Computed values

Task: estimate the r2SCAN+U+rVV10 result for Fe8O15H6 (C2/m, #12).
Answer: crystal density 4.34 g/cm³ and formation energy with respect to competing phases 35 meV atom⁻¹

Q: What does r²SCAN give for Zr3LaN5 (R3, #146)?
A: The crystal density is 6.82 g/cm³, the formation energy with respect to competing phases is 202 meV atom⁻¹ and the cohesion energy is 6.60 eV/atom.

Q: What does r2SCAN+rVV10 give for Fe2Ga2Te5 (P-1)?
A: The crystal density is 5.71 g/cm³, the formation energy with respect to competing phases is 61 meV atom⁻¹, the cohesion energy is 3.36 eV/atom and the total DOS at the Fermi energy is 0.32 per eV per atom.

Task: estimate the r²SCAN result for AlFeGe2 (P-3m1, #164).
Answer: crystal density 5.28 g/cm³, formation energy with respect to competing phases 39 meV atom⁻¹, cohesion energy 4.09 eV/atom and total DOS at the Fermi energy 0.25 per eV per atom

Task: estimate the r²SCAN result for Ti2C (P-3m1).
Answer: crystal density 4.49 g/cm³, cohesion energy 6.36 eV/atom and total DOS at the Fermi energy 0.58 per eV per atom

Q: What does r²SCAN give for InGe3N5 (Pna2_1, #33)?
A: The crystal density is 5.62 g/cm³ and the cohesion energy is 4.34 eV/atom.

Q: What does r2SCAN+rVV10 give for OsSe6 (P1, #1)?
A: The crystal density is 6.89 g/cm³, the formation energy with respect to competing phases is 41 meV atom⁻¹, the cohesion energy is 3.63 eV/atom and the total DOS at the Fermi energy is 0.06 per eV per atom.

Q: What does r2SCAN+rVV10 give for CoMg2Se3 (Imm2, #44)?
A: The crystal density is 3.90 g/cm³, the formation energy with respect to competing phases is 63 meV atom⁻¹ and the cohesion energy is 3.81 eV/atom.

Task: estimate the r2SCAN+rVV10 result for Nb2Ag2S5 (Pnma, #62).
Answer: crystal density 5.59 g/cm³, formation energy with respect to competing phases 7 meV atom⁻¹ and cohesion energy 4.78 eV/atom

Task: estimate the r²SCAN result for strontium dibromide (SrBr2) (P4_2/mnm, #136).
Answer: crystal density 3.48 g/cm³, formation energy with respect to competing phases 29 meV atom⁻¹ and cohesion energy 3.88 eV/atom
In experiments on SrBr2 (P4/n), the density is 4.2 g/cm³ (297 K) and the cohesive energy is 264.7 kcal/mol.

Task: estimate the r²SCAN result for Mo2ScN3 (P6_3/mmc, #194).
Answer: crystal density 7.48 g/cm³, formation energy with respect to competing phases 139 meV atom⁻¹, cohesion energy 5.90 eV/atom and total DOS at the Fermi energy 0.60 per eV per atom

Task: estimate the r2SCAN+U result for FeRbSiO4 (Pna2_1, #33).
Answer: crystal density 3.43 g/cm³ and formation energy with respect to competing phases -20 meV atom⁻¹

Task: estimate the r2SCAN+rVV10 result for BiIn3Te6 (Pnma).
Answer: crystal density 6.14 g/cm³, formation energy with respect to competing phases 33 meV atom⁻¹ and cohesion energy 2.90 eV/atom

Q: What does r2SCAN+rVV10 give for ZrTa2O7 (Pnma)?
A: The crystal density is 7.66 g/cm³, the formation energy with respect to competing phases is 29 meV atom⁻¹ and the cohesion energy is 7.56 eV/atom.

Task: estimate the r2SCAN+U+rVV10 result for CrSnSeO4 (R-3m).
Answer: crystal density 5.78 g/cm³, formation energy with respect to competing phases 322 meV atom⁻¹ and total DOS at the Fermi energy 0.10 per eV per atom

Q: What does r2SCAN+rVV10 give for Mn2Y2Te5 (Immm, #71)?
A: The crystal density is 5.27 g/cm³, the formation energy with respect to competing phases is 67 meV atom⁻¹ and the cohesion energy is 4.25 eV/atom.